compound; space group; system; experiment; method; remark; result
InGaZnO4; P2/m; Ga on Zn's site next to interstitial O, Ga and Zn ordered in rows, charge 0, spin 1/2, about C1 symmetry, nucleus: Ga with 5 O at 1.81 to 2.18 Å, 1.81 Å from the atom with the most spin; -; PBEsol on HSE06 geometries; "this charge is never the stable one; the isotropic part lacks core polarization"; "Fermi contact term for ⁶⁹Ga -62.5 MHz; ⁶⁹Ga anisotropic hyperfine parameter b (A∥ = a + 2b) -0.60 MHz"
Li + Cr system (two neutral atoms in free space); -; state: lowest found, energy reference: free atoms; -; scalar-relativistic Hartree-Fock; not checked against measurements; "V(r = 0.7 Å) 72.61 eV; V(r = 0.8 Å) 46.51 eV; V(r = 0.9 Å) 30.44 eV; V(r = 1 Å) 20.71 eV; V(r = 1.1 Å) 14.02 eV; V(r = 1.2 Å) 9.799 eV"
the reaction cyclo[CH2CH2CH2CH2CH2CH2CH2CH]* → cyclo[CH2CH2CH2CH2CH2CH2CHCH]* + H* on Al-terminated θ-CuAl2(001); -; -; -; r²SCAN+rVV10//rev-vdW-DF2; not checked against measurements; energy of reaction with all species adsorbed separately 0.10 eV
α-quartz SiO2(10-10) with 7.6 vicinal silanols per nm²; -; etch step (*O)3Si(OH) + HCl(g) → (*O)3SiCl + H2O(g) (HCl replacing OH), cell area 1.31 nm²; -; RPBE//r²SCAN+rVV10; r2SCAN+rVV10 missed its lab check on barriers; "energy barrier from the adsorbed reactants to the transition state 1.79 eV; TS energy relative to isolated reactants 1.75 eV; backward activation energy Ea,b (adsorbed products as reference) 1.28 eV"
gas-phase abstraction Cu(acac)2 + H → Cu(CH3C(O)CHC(CH2)O)(acac) + H2; -; acac: acetylacetonate; -; PW6B95-D3(BJ)//ωB97X-D3(BJ); the same calculation in ωB97M-V missed its lab check on activation energies; TS enthalpy relative to isolated reactants (triplet surface, T = 298 K) 19.0 kJ mol⁻¹
shorted MIM capacitor with a wurtzite Al0.67Sc0.33N(0001) dielectric and Pt(111) electrodes; -; 8 cation planes thick, ordered alloy with zigzag chains of the rarer cation, fcc Pt strained to fit the film, abrupt single-domain model, with 2/3 N added for each outermost cation at its top interface, polarized away from the top interface; -; PBEsol with a finer k-mesh on r²SCAN+rVV10 geometries; "not checked against measurements; an electrode reconstructed; includes any change in the interface's reconstruction"; ΔE(stoichiometric → N-rich interface), with N taken from N2 at 0 K, uncorrected 1.04 eV per N added
gas-phase dissociative electron attachment e⁻ + SeMe(NHMe) → SeMe + NHMe⁻; -; -; -; r²SCAN-D4//ωB97X-D3(BJ); not checked against measurements; 0 K thermochemical limit for the reaction 1.78 eV
unsupported (001) nanosheet comprising 6 cationic layers of antipolar Pbca-HfO2; -; Miller indices refer to a 10.0 × 5.2 × 5.0 Å cell, 2 O per 52 Å² cell on each surface replaced by 2 F each; -; one-shot HSE06 on r²SCAN+rVV10 orbitals and geometries; "not checked against measurements; the k-mesh can miss a band edge"; "ionisation energy (mean of both faces) 9.80 eV; electron affinity χ (two-surface average) 3.69 eV; calculated band gap (counting any surface states) 6.12 eV"
amorphous oxide with a metal composition of In:Ga:Zn = 5:1:6; -; "O atom (bonded to 3 In and 1 Zn; 3.77 Å from the defect) at an O vacancy holding two H (charge +2; as one H on metal and a hydroxyl; the missing O was bonded to 3 In; nearest metals In at 2.0 Å, In at 2.3 Å, In at 2.6 Å, In at 2.9 Å and In at 3.3 Å)"; -; r²SCAN; "not checked against measurements; a learned potential made the glass; without the cell's charged background, about 0.2 eV higher per unit of positive charge; with the core hole its sign may differ"; "initial-state O 1s binding energy relative to the average for oxygen in the defect-free film 0.76 eV; initial-state contribution to the O 1s binding energy shift, referenced to the same atom with no defect present 0.02 eV"
bare β-Si3N4(0001); -; "band of the rock of CH3 bonded to C (mixed with the rock of CH3 bonded to N; rock of CH2 bonded to C and N; the 2nd highest in wavenumber of 4 such; 3 modes per cell) at the reacting site after the step Hf(NEtMe)4 → Hf(NEtMe)3* + NEtMe*, 1.5 nm² cell"; -; r²SCAN+rVV10; "not checked against measurements; the product may have lower forms"; infrared band strength per cell for out-of-plane polarisation 2.0 km/mol
the aqueous cleavage of the Si-O bond of Si(OH)3-OSiH3 (a cluster model of SiO2) by acid hydrolysis with H3O⁺; -; 1 further explicit water, etchant at 1 mol/L, associative path; -; LC-ωPBE-D3(BJ)/SMD//B3LYP-D4; "this method missed its lab check; with so few waters the separated reactants lie too high, so the etchant seems too reactive"; "effective activation Gibbs energy at 25 °C (maximum rise above the lowest preceding minimum, reactants included) 78.2 kJ mol⁻¹; lg(k/s⁻¹) per bond from Eyring theory at 25 °C and c(etchant) = 1 mol/L -0.9"
gas-phase dissociative electron attachment e⁻ + SeH(iPr) → Se(iPr) + H⁻; -; -; -; PBE0-D3(BJ)//ωB97X-D3(BJ); not checked against measurements; 0 K thermochemical limit for the reaction 2.55 eV
amorphous In-Ga-Zn oxide (In:Ga:Zn = 1:1:2); -; "Zn atom (bonded to 4 O; 3.94 Å from the defect) at interstitial H (charge -1; as H on metal; nearest metals In at 1.8 Å, In at 1.9 Å, Zn at 2.2 Å, Zn at 2.9 Å and Zn at 3.2 Å)"; -; HSE06 on r²SCAN geometries; "such values missed their lab check; a learned potential made the glass; usually not the lowest form at this charge; includes a lasting rearrangement of the glass"; nuclear quadrupole coupling constant C_Q of ⁶⁷Zn 17.9 MHz
one helium atom on suspended monolayer 1H-MoS2 with a single top-side sulfur vacancy; -; -; -; r²SCAN+rVV10; r2SCAN+rVV10 missed its lab check on the few such cases measured; "saddle-point energy for passage through the sheet, referenced to the gas phase 5.18 eV; adsorption energy (in its physisorption well on the upper side, negative if bound) -0.021 eV; barrier to pass through the sheet from its physisorption well on the upper side 5.20 eV"
4H-silicon carbide; P63mc; Mg atom occupying a Si lattice site (Mg_Si), at a cubic (k) Si lattice site, total spin moment 2 μB in the 0 charge state and 1 μB in the -1 charge state; -; HISS; -; "configuration-coordinate difference ΔQ between the q = 0 and q = -1 equilibrium geometries 0.82 amu^½ Å; max. atomic displacement, 0/-1 0.08 Å"
gas-phase reaction Ir(CO)3 → Ir(CO)2 + CO; -; -; -; PBE0-D3(BJ); -; "r(Ir-C), leaving ligand, reactant geometry 1.917 Å; total Mayer-Wiberg bond order to the leaving ligand 0.89; relaxed force constant of the breaking bond 290 N/m; Q_Bader(L), L = leaving ligand, reactant geometry -0.15 e; non-ZPE-corrected dissociation energy to fragments in their unrelaxed geometries 231 kJ mol⁻¹"
orthorhombic titanium disilicide; Fddd; C54 phase, b < a < c, uniaxial tension along [101], all other stress components relaxed; -; RPBE; the same calculation in r2SCAN missed its lab check; theoretical tensile strength, taken at the first true-stress peak 20.0 GPa
amorphous oxide with a metal composition of In:Ga:Zn = 2:2:1; -; "O atom (bonded to 1 In and 2 Ga; 1.61 Å from the defect) at interstitial H (charge +1; as a hydroxyl; nearest metals Ga at 2.3 Å, Ga at 2.5 Å, Ga at 2.6 Å, In at 2.7 Å and In at 3.5 Å)"; -; r²SCAN; "such values missed their lab check; a learned potential made the glass; includes a lasting rearrangement of the glass; the sign means little, as η is near 1"; "¹⁷O quadrupole coupling constant (C_Q) 3.11 MHz; ηQ 0.91"
glassy In2O3; -; "In atom (bonded to 6 O; 3.83 Å from the defect) at an O vacancy (charge +2; the missing O was bonded to 3 In; nearest metals In at 2.5 Å, In at 2.9 Å, In at 3.2 Å, In at 3.6 Å and In at 3.8 Å)"; -; LAK on r²SCAN geometries; "such values missed their lab check, which had only other elements; a learned potential made the glass; includes a lasting rearrangement of the glass"; C_Q(¹¹⁵In) -52 MHz
Si2 adspecies on the Si termination of NiSi2(111); -; -; -; r²SCAN+rVV10//rev-vdW-DF2; "the same calculation in rev-vdW-DF2 missed its lab check; an adsorbate's atoms are at most weakly bonded to each other; some starts fell apart, so it may be short-lived"; formation energy w.r.t. SiH4(g) + H2(g) 0.88 eV
clean molybdenum (110) surface; -; "reaction MoO2Cl2 → MoO2Cl* + Cl* at a full inhibitor layer of trimethoxy(propyl)silane (bound by Si(nPr)(OMe)3 → SiC5H13O2* + CH2O* + ½ H2; 2.0 per nm²), less one molecule per cell,, surface cell area 1.54 nm²"; -; optB88-vdW//r²SCAN+rVV10; "not checked against measurements; an unconfirmed saddle"; "ETS relative to the separated reactants -4.73 eV; Ea from the adsorbed state 0.24 eV"
Si–O bond-breaking reaction of the SiO2 model cluster Si(OH)2F-OSiH3 with AcOH in water; -; microsolvated by 3 extra waters, 1 mol/L etchant, associative route; -; PBE0-D3(BJ)/SMD//B3LYP-D4; this method missed its lab check; "relative Gibbs energy of the pre-reactive complex (25 °C, separated reactants as zero) 9.6 kJ mol⁻¹; ΔG(INT1, adduct) at 25 °C relative to separated reactants 48.5 kJ mol⁻¹; Gibbs free energy of the second intermediate (adduct) relative to the separated reactants at 25 °C 67.5 kJ mol⁻¹; ΔG(TS3, Si–O cleavage) vs. separated reactants at 25 °C 79.8 kJ mol⁻¹; Gibbs free energy of the product complex relative to the separated reactants at 25 °C 42.2 kJ mol⁻¹"
aluminum nitride; -; C–O defect pair (C_N–O_N), charge 0, atom: C with 4 Al at 1.88 to 1.90 Å, part of the defect; -; r²SCAN ΔSCF; such values missed their lab check; "C 1s XPS chemical shift vs. C on the N site (q = -1) 0.64 eV; initial-state contribution to the C 1s core-level shift relative to substitutional C on the N site in charge state -1 0.64 eV; final-state contribution to the C 1s core-level shift relative to C on the N site in charge state -1 0.00 eV"
alpha-tin monoxide; -; vacancy–H defect pair (V_Sn–H_i), charge -1, atom: O with 3 Sn at 2.10 to 2.13 Å, 2.5 Å from the defect; -; r²SCAN; -; "O Bader charge q (ground state) -1.29 e; Δq_Bader(O) relative to the pristine bulk 0.03 e"
gas-phase reaction Hf(iBu)(NMe2)3 → Hf(NMe2)3 + iBu; -; -; -; a collision-limit estimate on ωB97M(2)//PBE0-D3(BJ); not checked against measurements; "upper-bound log10 k(p→∞) at 200 °C, with k in s⁻¹ -15.7; upper-bound log10 k(p→∞) at 300 °C, with k in s⁻¹ -9.4; upper-bound log10 k(p→∞) at 400 °C, with k in s⁻¹ -4.9"
amorphous In-Ga-Zn oxide (In:Ga:Zn = 3:1:1); -; "O atom (bonded to 3 In and 1 Ga; 2.05 Å from the defect) at an O vacancy holding two H (charge +2; as one H on metal and a hydroxyl; the missing O was bonded to 2 In and 2 Zn; nearest metals In at 2.0 Å, Zn at 2.2 Å, In at 2.4 Å, Zn at 2.7 Å and Zn at 3.1 Å)"; -; r²SCAN; "not checked against measurements; a learned potential made the glass; without the cell's charged background, about 0.2 eV higher per unit of positive charge; with the core hole its sign may differ"; "initial-state O 1s binding energy relative to the average for oxygen in the defect-free film 0.51 eV; initial-state contribution to the O 1s binding energy shift, referenced to the same atom with no defect present 0.23 eV"
W on In's site with added H near the interface of amorphous HfO2 on amorphous In3GaZn2O8; -; 1.3 Å into the amorphous In3GaZn2O8 from interface 1; -; HISS; "one site in one model; shallow levels aren't counted; includes a wider rearrangement of the stack; its depth differs with its charge"; "preferred charge state for a Fermi level at the valence band top of amorphous In3GaZn2O8 4 e; stable defect charge for the Fermi level at the bottom of the conduction band of amorphous In3GaZn2O8 3 e"
reaction of adsorbed TiBr4 with adsorbed AlH2 to give adsorbed AlH2Br and adsorbed TiBr3 on Al-terminated γ-TiAl(110); -; -; -; r²SCAN+rVV10//rev-vdW-DF2; "the same calculation in rev-vdW-DF2 missed its lab check; the slab's lower magnetic state isn't used"; barrier height from the separately adsorbed reactants 0.27 eV
Er-doped tetragonal (P42/nmc) Hf0.5Zr0.5O2 with Er on 6.25% of cation sites and compensating vacancies on 1.56% of O sites; -; epitaxially strained to the (001) plane of the polar phase at -2% biaxial strain, in its own lowest-energy orientation, single Hf15Zr15Er2O63 SQS; -; LDA; not checked against measurements; ε∞ (mean) 5.35
a-Al2O3 with a surface OH coverage of 7.2 per nm²; -; "MoO2Cl2 adsorbed on a full inhibitor layer of (diethylamino)trimethylsilane (bound by SiMe3(NEt2) + H* → SiC3H9* + C4H11N; 2.7 per nm²), surface cell area 1.11 nm²"; -; HSE06-D3(BJ)//r²SCAN+rVV10; "not checked against measurements; one patch of a glass that a learned potential made; the slab has a lower form"; molecular E_ads, negative for exothermic adsorption -0.67 eV
gas-phase reaction TaF4(OiPr) → TaF3(OiPr) + F; -; -; -; PBE0-D3(BJ); -; "bond dissociation energy at 298 K (as an enthalpy) 570.9 kJ mol⁻¹; reaction entropy at a temperature of 298 K and a pressure of 1 bar 139 J/(mol K)"
gallium arsenide; -; -; thermal conductivity = 0.44 W/(cm K) (zincblende, 300 K); HSE06 (partly with r²SCAN force constants) + Boltzmann transport (3- and 4-phonon and isotope scattering); only informally compared with measurements; "200 K lattice thermal conductivity 75.3 W/(m K); 300 K lattice thermal conductivity 46.2 W/(m K); 400 K lattice thermal conductivity 32.9 W/(m K); 600 K lattice thermal conductivity 20.5 W/(m K)"